{"compound": "bare Cu(111) versus amorphous Al2O3 with 7.2 OH per nm²", "system": "initial uptake of HfCl4 after the inhibitor bis(dimethylamino)dimethylsilane (100 Pa; a layer with a one-molecule gap in each cell wherever it stays), precursor at 10 Pa", "method": "transition-state theory on r2SCAN+rVV10 (no better than guessing on published processes)", "remark": "this method missed its lab check on sticking probabilities; first steps on ideal surfaces, not a film's selectivity; one patch of a glass that a learned potential made; the limits are for a further step that takes 1 s or no time; the slab has a lower form; this approach missed its lab check on selectivity", "minimum log10 ratio of the uptake rate on Cu(111) to that on Al2O3 at 150 °C": -3.0, "orders of magnitude by which uptake on Cu(111) is faster than on Al2O3 at 150 °C, upper limit": 0.0}